Calculated properties

PBEsol predicts that a (101)-oriented surface of Au₄Er (No. 87) (3.5 Å thick layer) has a net magnetic moment μ of 0.51 Bohr magnetons per atom.

PBEsol predicts that a (001)-oriented surface of EuI₂ (No. 62) (8.2 Å thick layer) has a net magnetic moment μ of 2.33 Bohr magnetons per atom.

r2SCAN gives a (110)-oriented surface of CoIrSc₂ (No. 225) (8.9 Å thick layer) a net magnetic moment μ of 0.18 Bohr magnetons per atom.

r2SCAN+rVV10 gives the (001) surface of CoPd2Ni5 (Immm) (7.5 Å film) a net magnetic moment μ of 0.82 Bohr magnetons per atom.